Simulation summary

Crystal, System, Theory, net Hirshfeld charge on the P atom [e], net charge on the amido ligand from Hirshfeld population analysis [e], Hirshfeld charge on each tert-butoxo ligand [e], Unpaired spin population on phosphorus from Hirshfeld analysis, Spin population of the amido fragment from Hirshfeld analysis, Hirshfeld spin population on each tert-butoxo ligand
gaseous P(NH2)(OtBu)2⁺, "doublet, cation of: aminobis(tert-butoxy)phosphine", ωB97X-D3(BJ), 0.52, 0.15, 0.16, 0.54, 0.17, 0.14